Crystal	System	Theory	Remark	Result
the reaction (CH3)3CNH2* → (CH3)3CNH* + H* on Mo(110) precovered with 1.8 CH2CHCHCH2 per nm²	1.12 nm² cell	rev-vdW-DF2	this method missed its lab check on clean surfaces' barriers; the layer has a lower arrangement that the search missed; any barrier to entering the layer is left out	energy of the transition state relative to the gas-phase reactant -0.49 eV
the reaction RhCl(CO)2* → Rh(CO)2* + Cl* on Rh(211) precovered with 10.3 B per nm²	1.07 nm² cell	rev-vdW-DF2	this method missed its lab check on clean surfaces' barriers	energy of the transition state relative to the gas-phase reactant -3.72 eV
reaction Co(acac)2* → Co(CH3C(O)CHC(CH2)O)(acac)* + H* on Co/Si-terminated CoSi(100) precovered with 3.8 I per nm²	1.56 nm² cell, acac: acetylacetonate	r²SCAN+rVV10//rev-vdW-DF2	the same calculation in rev-vdW-DF2 missed its lab check on clean surfaces' barriers; the barrier may be too high, as the path starts above the reactants' lowest state; the search may have missed a lower arrangement of the layer; the slab's lower magnetic state isn't used; may be bound too weakly, as this method favours another spin	energy of the transition state relative to the gas-phase reactant -0.83 eV; energy of the transition state less that on the clean surface, both relative to the gas 1.42 eV
reaction Ru(tmm)(CO)3* → Ru(CH2C(CH)CH2)(CO)3* + H* on Ru(10-15) precovered with 8.9 CO per nm²	1.69 nm² cell, tmm: trimethylenemethane	r²SCAN+rVV10//rev-vdW-DF2	the same calculation in rev-vdW-DF2 missed its lab check on clean surfaces' barriers	energy of the transition state relative to the gas-phase reactant -2.54 eV; energy of the transition state less that on the clean surface, both relative to the gas 2.16 eV
reaction Ni(dmap)2* → Ni(dmap)* + dmap* on Ni/Si-terminated NiSi(111) precovered with 2.6 N(CH3)2 per nm²	1.54 nm² cell, dmap: 1-dimethylamino-2-propoxide	r²SCAN+rVV10//rev-vdW-DF2	the same calculation in rev-vdW-DF2 missed its lab check on clean surfaces' barriers; the layer rearranges into a higher form than its reference, and a lower one may exist; any barrier to entering the layer is left out	energy of the transition state relative to the gas-phase reactant -2.54 eV
dissociation of adsorbed SiH₃CH₃ into adsorbed SiH₂CH₃ and H on the Ta-covered, Si-terminated TaSi₂(10-12) surface (17.7 Ta nm⁻²)	slab cell with a surface area of 1.53 nm²	r²SCAN+rVV10//rev-vdW-DF2	the same calculation in rev-vdW-DF2 missed its lab check on clean surfaces' barriers; the layer has a lower arrangement that the search missed; further bonds break past the saddle	energy of the transition state relative to the gas-phase reactant -2.97 eV; energy of the transition state less that on the clean surface, both relative to the gas -2.13 eV
reaction CO* → C* + O* on Si-terminated NbSi2(10-12) precovered with 11.7 O per nm²	slab cell with a surface area of 1.53 nm²	rev-vdW-DF2	this method missed its lab check on clean surfaces' barriers; the layer has a lower arrangement that the search missed; the surface itself rearranges; may include a further rebuilding of the surface; any barrier to entering the layer is left out	energy of the transition state relative to the gas-phase reactant -0.98 eV
the reaction H2* → 2 H* on Si-terminated tetragonal WSi2(112) precovered with 9.6 Cl per nm²	1.24 nm² cell	r²SCAN+rVV10//rev-vdW-DF2	the same calculation in rev-vdW-DF2 missed its lab check on clean surfaces' barriers; the barrier may be far too high, as the path may not begin at the reactant's lowest pose; the saddle has no imaginary mode on a rigid slab; the surface itself rearranges; counts from the reactant's rearranged layer; the search may have missed a lower arrangement of the layer; may include a further rebuilding of the surface; DFT didn't follow the whole path	energy of the transition state relative to the gas-phase reactant 0.55 eV
loss of NO from adsorbed Co(CO)₃(NO), giving Co(CO)₃* and NO*, on Si-terminated CoSi₂(111) already carrying 2.7 N(CH₃)₂ per nm²	slab cell with a surface area of 1.12 nm²	optB88-vdW//rev-vdW-DF2	the same calculation in rev-vdW-DF2 missed its lab check on clean surfaces' barriers; any barrier to entering the layer is left out; DFT didn't follow the whole path	energy of the transition state relative to the gas-phase reactant -0.60 eV
reaction Al(N(CH3)2)3* → Al(N(CH3)2)2* + N(CH3)2* on Al-terminated θ-CuAl2(001) precovered with 2.2 dmap per nm²	1.83 nm² cell, dmap: 1-dimethylamino-2-propoxide	r²SCAN+rVV10//rev-vdW-DF2	the same calculation in rev-vdW-DF2 missed its lab check on clean surfaces' barriers; the surface itself rearranges; the layer rearranges into a higher form than its reference, and a lower one may exist; any barrier to entering the layer is left out	energy of the transition state relative to the gas-phase reactant 0.07 eV
fragmentation of surface-bound Al(CH₃)₂Cl into Al(CH₃)Cl and CH₃ adsorbates on Al-terminated Al₃Ti(110) after preadsorption of 6.4 × 10¹⁴ I atoms/cm²	slab cell with a surface area of 1.4 nm²	RPBE//rev-vdW-DF2	the layer has a lower arrangement that the search missed; the barrier may be too high, as the path starts above the reactants' lowest state; the surface itself rearranges; counts from the reactant's rearranged layer; the top may be too high, as its layer is in a higher form than the reactant's; DFT didn't follow the whole path	energy of the transition state relative to the gas-phase reactant 3.21 eV
Cl loss from SiCl₄* to give SiCl₃* and Cl* on the Si-terminated (112) facet of tetragonal-phase MoSi₂ already carrying 5.6 I adatoms per nm²	slab cell with a surface area of 1.24 nm²	r²SCAN+rVV10//rev-vdW-DF2	the same calculation in rev-vdW-DF2 missed its lab check on clean surfaces' barriers; the barrier may be too high, as the path starts above the reactants' lowest state; the surface itself rearranges; the layer rearranges into a higher form than its reference, and a lower one may exist; the search may have missed a lower arrangement of the layer	energy of the transition state relative to the gas-phase reactant 2.10 eV
reaction ScCp2Cl* → ScCp2* + Cl* on Al/Sc-terminated Al3Sc(111) precovered with 10.3 H per nm²	slab cell with a surface area of 2.03 nm²	optB88-vdW//rev-vdW-DF2	the same calculation in rev-vdW-DF2 missed its lab check on clean surfaces' barriers; any barrier to entering the layer is left out	energy of the transition state relative to the gas-phase reactant -0.79 eV
surface reaction CH₃CH(CH₃)OH(ads) → CH₃C(CH₃)OH(ads) + H(ads) on Cp-covered Ir(111) (1.9 Cp nm⁻²)	slab cell with a surface area of 1.61 nm²	rev-vdW-DF2	this method missed its lab check on clean surfaces' barriers; the layer has a lower arrangement that the search missed; any barrier to entering the layer is left out	energy of the transition state relative to the gas-phase reactant 0.11 eV
the reaction NiCl2* → NiCl* + Cl* on Ni-terminated δ-Ni2Si(100) (axes b < a < c) precovered with 5.7 Cl per nm²	1.05 nm² cell	RPBE//rev-vdW-DF2	the saddle has no imaginary mode on a rigid slab	energy of the transition state relative to the gas-phase reactant -0.96 eV; energy of the transition state less that on the clean surface, both relative to the gas 1.56 eV
AlI₃(ad) → AlI₂(ad) + I(ad) on Al/Ir-terminated IrAl(110) precovered with 3.9 × 10¹⁴ Al atoms/cm²	slab cell with a surface area of 1.02 nm²	RPBE//rev-vdW-DF2	-	energy of the transition state relative to the gas-phase reactant -1.80 eV; energy of the transition state less that on the clean surface, both relative to the gas 0.11 eV
decomposition of AlCl₃* to AlCl₂* + Cl* over Al/Ni-terminated NiAl(110) in the presence of coadsorbed CH₂CHCH₂ (3.2 nm⁻²)	slab cell with a surface area of 0.94 nm²	RPBE//rev-vdW-DF2	the surface itself rearranges; any barrier to entering the layer is left out	energy of the transition state relative to the gas-phase reactant 0.22 eV
dissociation of adsorbed Al(CH₃)₂Cl into adsorbed Al(CH₃)₂ and Cl on the F-covered, Al-terminated RuAl(100) surface (13.0 F nm⁻²)	slab cell with a surface area of 1.07 nm²	r²SCAN+rVV10//rev-vdW-DF2	the same calculation in rev-vdW-DF2 missed its lab check on clean surfaces' barriers; the layer rearranges into a higher form than its reference, and a lower one may exist; any barrier to entering the layer is left out	energy of the transition state relative to the gas-phase reactant -1.29 eV